DFT results

Compound	Symmetry	System	Method	Electronic DOS in a window of about ±0.4 eV centered on the Fermi energy [states/eV per atom]
SnSiSTe3	-	two-dimensional structure	GGA-PBEsol	0.377
NbTiC2	R-3m, rhombohedral	-	r²SCAN	0.302